Simulation summary

| crystal | system | method | remark | result |
|---|---|---|---|---|
| (101) surface of α-cristobalite SiO2 with a single-silanol density of 4.9 nm⁻² | etch step (*O)3SiBr + HF(g) + H2O(g) → (*O)2SiBrF + *OH + H2O(g) (HF breaking the Si-O back bond, with H2O as the proton's relay), 1.63 nm² cell | r²SCAN+rVV10 | - | highest occupied level of the slab relative to the vacuum level before reaction -7.97 eV; lowest unoccupied orbital energy of the initial slab on the absolute vacuum scale -1.59 eV; slab HOMO energy vs. vacuum after reaction, with any gas-phase product removed -7.96 eV; E_LUMO − E_vac of the slab (after the step, any gaseous product desorbed) -1.49 eV |
| Cu2O(100) with a bridging OH density of 5.6 nm⁻², as a model of the native oxide on Cu | reaction RuCpEt(CO)2 → Ru(C5H5)Et(CO)* + CO (RuCpEt(CO)2 = dicarbonyl(cyclopentadienyl)(ethyl)ruthenium), 1.43 nm² cell, gas at 10 Pa | transition-state theory on HSE06-D3(BJ)//r²SCAN+rVV10 | r2SCAN+rVV10 missed its lab check on sticking probabilities; a lower path may exist; with estimated vibrations | log10(k/s⁻¹) from the adsorbed state at 250 °C -5.0 |
| gas-phase dissociation InMe(Me-amd)⁺ → InMe⁺ + Me-amd | Me-amd: N,N'-dimethylacetamidinato | ωB97M-V//ωB97X-D3(BJ) | not checked against measurements | dissociation energy at 0 K 3.96 eV |
| gas-phase silylation MoH2Cp2 + SiH4 → MoH2(SiH3)Cp + CpH | - | ωB97M-V//ωB97X-D3(BJ) | not checked against measurements; the saddle lies below the separated products; part of the path wasn't followed, so the barrier may be higher | enthalpic barrier at 298 K from infinitely separated reactants along the singlet reaction path 173.3 kJ/mol |